alpha-LiAlO2 in R-3m, Cd substituting for Al, under +1% of biaxial strain in the (0001) plane ({111} on the underlying cubic axes), 25% Cd / GGA-PBEsol / total magnetic moment per cell: 0.999 μB / maximum local spin moment: 0.148 μB
alpha-cristobalite germania(100) surface in P41212, 5.0 Å film / GGA-PBE / CBM depth below vacuum: 5.0 eV
boron subarsenide in R-3m, C_B (next to 6 B), 1 in 24 / MACE-MPA-0 (machine-learned potential) / substitution energy E_sub: 1.3 eV
ZrSSe in P3m1, atomically thin sheet, 3 layers / HSE06@PBE (remark: doubtful: differences from other cells or methods may come from unequal k-meshes, smearings or other settings) / calculated minimum direct energy gap: 2.198 eV
Cr4O4Br3Cl, sheet / HSEsol / maximum local spin moment: 2.463 μB
InGa5As2PSb3 in Cm / GGA-PBE / mean interatomic distance between arsenic and its 4 nearest neighbouring atoms: 2.572 Å / mean interatomic distance between phosphorus and its 4 nearest neighbouring atoms: 2.501 Å
ordered AlP0.4As0.6 in R3m, Sn_As (site 1 of 3), 1 in 9 / GGA-PBE / calculated largest eigenvalue gap in the neighborhood of the Fermi level: 0.584 eV / calculated energy of the lowest unoccupied state relative to the highest occupied state: 0.000 eV
ordered ZnS0.6Se0.4 in R3m, Ga_Zn (site 4 of 5), 6.67% Ga / HSE06+D3(BJ) (remark: doubtful: the k-mesh, or the interpolation on it, may be too coarse) / calculated largest eigenvalue gap in the neighborhood of the Fermi level: 1.924 eV / total magnetic moment per cell: 0.500 μB / maximum local spin moment: 0.159 μB